Simulation summary

r²SCAN gives TaS₂ (tantalum(IV) sulfide) [#194] (remark: the magnetic order is undecided) a net magnetization of 0.2 Bohr magnetons per atom.
r²SCAN gives BaBiSb [#11] a plasmonic figure of merit −ε′/ε″ at 1550 nm of 0.00, a reflectance (1550 nm) of 49 % and a ΔR between polarizations at 1550 nm of 10 points.
r2SCANh predicts that LiNb₂O₅ [#14] has a calculated direct gap Eg^dir of 1.05 eV, a calculated energy gap including spin-orbit interaction of 1.01 eV, a calculated density of 4.88 g/cm^3 and an energy relative to competing phases of 102 meV/atom.
Ziman's formula (on r2SCAN's electron-phonon coupling, with PBEsol's spin-orbit correction) predicts that ordered Hf₀.₇₅Zr₀.₂₅C [#221] has a phonon-limited TCR at room temperature (r2SCAN, including any SOC correction) of 0.509 % per K.